Crystal	Space group	Case	Theory	Calculated minimum vertical band gap [eV]	measured
α-Ga2O3	R-3c	-	HSE06@PBE	4.223	smallest direct gap = 5.3 eV (α (corundum))
trigonal Cd6Te5Se	P31m, #157	biaxial ε∥ = +2.4%, (0001) plane	PBE+D3	0.450	-